Task: estimate the LAK on r2SCAN geometries result for the monoclinic β polymorph of Ga2O3 (C2/m) with Ga-site Ge doping (site fraction 8.33%, dopant density 3.2×10²¹/cm³) (ordered array of neutral impurities, 4 nearest-neighbor O, pure host's r2SCAN lattice, local symmetry C_s, spin-orbit coupling neglected) (remark: the same calculation in HSE06 missed its lab check; another form is close in energy, and other methods may prefer it).
Answer: calculated change in the band gap (undoped host with as many electrons in jellium) -0.023 eV, rise of the absorption edge (undoped host with as many electrons in jellium) 1.880 eV, optical effective mass (undoped host with as many electrons in jellium) 0.585 m_e and unscreened plasma energy (undoped host with as many electrons in jellium) 2.73 eV

Task: estimate the r2SCAN on r2SCAN+rVV10 geometries result for 2H-MoS2 (P63/mmc) with Nb on 12.5% of the Mo sites (2.3×10²¹ cm⁻³) (bulk layered crystal, periodic array of neutral dopants, at the undoped r2SCAN+rVV10 lattice, no spin-orbit coupling) (remark: the same calculation in HSE06 missed its lab check).
Answer: calculated change in the band gap (undoped host with as many holes in jellium) 0.022 eV, optical effective mass (undoped host with as many holes in jellium) 0.977 m_e and unscreened plasma energy (undoped host with as many holes in jellium) 1.80 eV

Q: What does LAK on r2SCAN geometries give for H-substituted InGaZnO4 (R3m, 2.78% of the O sublattice, 1.4×10²¹ cm⁻³) (crystal with Ga and Zn in separate layers, periodic array of neutral dopants, site beside 1 Ga and 3 Zn, at the undoped r2SCAN lattice, site symmetry m, no spin-orbit coupling) (remark: the same calculation in HSE06 missed its lab check)?
A: The calculated change in the band gap (undoped host with as many electrons in jellium) is 0.017 eV, the rise of the absorption edge (undoped host with as many electrons in jellium) is 1.343 eV, the optical effective mass (undoped host with as many electrons in jellium) is 0.465 m_e and the unscreened plasma energy (undoped host with as many electrons in jellium) is 2.01 eV.

Task: estimate the HSE06 on r2SCAN geometries result for silicon (space group Fd-3m) with a substitutional indium concentration of 1.5×10²¹ atoms/cm³ (3.12 at.%) (periodic charge-neutral doping, pristine r2SCAN lattice constants, SOC not included) (remark: this method missed its lab check).
Answer: calculated change in the band gap (undoped host with as many holes in jellium) 0.004 eV, optical effective mass (undoped host with as many holes in jellium) 0.393 m_e and unscreened plasma energy (undoped host with as many holes in jellium) 2.33 eV

Q: What does r2SCAN on r2SCAN+rVV10 geometries give for Mo-site-doped 2H-MoS2 (P63/mmc) with an atomic ratio Nb/(Mo + Nb) of 4.17% (7.7×10²⁰ cm⁻³) (layered bulk, neutral dopants in a periodic supercell, undoped r2SCAN+rVV10 lattice parameters, without SOC) (remark: the same calculation in HSE06 missed its lab check)?
A: The calculated change in the band gap (undoped host with as many holes in jellium) is 0.009 eV, the optical effective mass (undoped host with as many holes in jellium) is 0.861 m_e and the unscreened plasma energy (undoped host with as many holes in jellium) is 1.11 eV.

Task: estimate the TASK on r2SCAN+rVV10 geometries result for Mo-site-doped 2H-MoSe2 (P63/mmc) with an atomic ratio Nb/(Mo + Nb) of 2% (3.2×10²⁰ cm⁻³) (layered bulk, neutral dopants in a periodic supercell, undoped r2SCAN+rVV10 lattice parameters, without SOC) (remark: the same calculation in HSE06 missed its lab check).
Answer: calculated change in the band gap (undoped host with as many holes in jellium) 0.003 eV, optical effective mass (undoped host with as many holes in jellium) 0.911 m_e and unscreened plasma energy (undoped host with as many holes in jellium) 0.699 eV

Q: What does LAK on r2SCAN geometries give for ZnO (P63mc) with La on 6.25% of the Zn sites (2.6×10²¹ cm⁻³) (periodic array of neutral dopants, at the undoped r2SCAN lattice, no spin-orbit coupling) (remark: the same calculation in HSE06 missed its lab check)?
A: The calculated change in the band gap (undoped host with as many electrons in jellium) is -0.026 eV, the rise of the absorption edge (undoped host with as many electrons in jellium) is 1.948 eV, the optical effective mass (undoped host with as many electrons in jellium) is 0.579 m_e and the unscreened plasma energy (undoped host with as many electrons in jellium) is 2.51 eV.

Task: estimate the HSE06 on r2SCAN geometries result for C-doped InP (F-43m, 6.1×10²⁰ cm⁻³, 3.12% of P sites substituted) (periodically repeated neutral impurity, at the pure host's r2SCAN+rVV10 lattice constants, SOC not included) (remark: this method missed its lab check).
Answer: calculated change in the band gap (undoped host with as many holes in jellium) -0.007 eV, rise of the absorption edge (undoped host with as many holes in jellium) 0.332 eV, optical effective mass (undoped host with as many holes in jellium) 0.495 m_e and unscreened plasma energy (undoped host with as many holes in jellium) 1.31 eV

Q: What does r2SCAN on r2SCAN+rVV10 geometries give for 2H-MoS2 (P63/mmc) with V on 4.17% of the Mo sites (7.7×10²⁰ cm⁻³) (bulk layered crystal, periodic array of neutral dopants, at the undoped r2SCAN+rVV10 lattice, no spin-orbit coupling) (remark: the same calculation in HSE06 missed its lab check)?
A: The calculated change in the band gap (undoped host with as many holes in jellium) is 0.009 eV, the optical effective mass (undoped host with as many holes in jellium) is 0.861 m_e and the unscreened plasma energy (undoped host with as many holes in jellium) is 1.11 eV.

Task: estimate the LAK on r2SCAN geometries result for crystalline SiGe (F-43m) containing 6.25 P_Si impurities per hundred Si sites (1.5×10²¹ cm⁻³) (ordered-alloy model without spin-orbit coupling, periodic arrangement of neutral dopant atoms, undoped bulk r2SCAN cell dimensions) (remark: the same calculation in HSE06 missed its lab check).
Answer: calculated change in the band gap (undoped host with as many electrons in jellium) -0.008 eV

Task: estimate the LAK on r2SCAN geometries result for ZnO (P63mc) with Nb on 6.25% of the Zn sites (2.6×10²¹ cm⁻³) (periodic array of neutral dopants, at the undoped r2SCAN lattice, no spin-orbit coupling) (remark: the same calculation in HSE06 missed its lab check).
Answer: calculated change in the band gap (undoped host with as many electrons in jellium) -0.026 eV, rise of the absorption edge (undoped host with as many electrons in jellium) 1.948 eV, optical effective mass (undoped host with as many electrons in jellium) 0.579 m_e and unscreened plasma energy (undoped host with as many electrons in jellium) 2.51 eV

Q: What does TASK on r2SCAN geometries give for ZnO (space group P63mc) with 1.39% Sb occupancy of the Zn sites (5.9×10²⁰ Sb atoms per cm³) (periodically repeated neutral impurity with 3m point symmetry, at the pure host's r2SCAN lattice constants, SOC not included) (remark: the same calculation in HSE06 missed its lab check; another form is close in energy, and other methods may prefer it)?
A: The calculated change in the band gap (undoped host with as many electrons in jellium) is -0.029 eV, the rise of the absorption edge (undoped host with as many electrons in jellium) is 0.857 eV, the optical effective mass (undoped host with as many electrons in jellium) is 0.397 m_e and the unscreened plasma energy (undoped host with as many electrons in jellium) is 1.43 eV.